Compound  Case  Method  Remark  Log10 of the reaction probability per collision from the gas (300 °C, if the layer doesn't block it)
the reaction Ru(C6H6)(chd)* → Ru(chd)* + C6H6* on Ru(0001) precovered with 7.5 NH per nm²  1.59 nm² cell, chd: 1,3-cyclohexadiene  harmonic transition-state theory on RPBE//rev-vdW-DF2  the path may rise further; only an estimate, as no saddle converged; may be too fast, as any rise to the separated fragments isn't counted  -26.2
breakdown of Mo(C6H6)2* into Mo(C6H6)* and C6H6* on an Mo(110) surface carrying a preadsorbed H layer of 4.6 atoms per nm²  1.75 nm² surface supercell  harmonic transition-state theory on rev-vdW-DF2  this method missed its lab check on clean surfaces' barriers; a lower path, on which other bonds change too, may exist; the path may rise further; any barrier to entering the layer is left out; only an estimate, as no saddle converged; may be too fast, as any rise to the separated fragments isn't counted  0.0